GGA-PBEsol gives a (110) film of ZrTiPd2 (about 13 Å thick (on the ordered crystal's own axes), with Zn for the outermost Pd) a work function of 4.06 eV.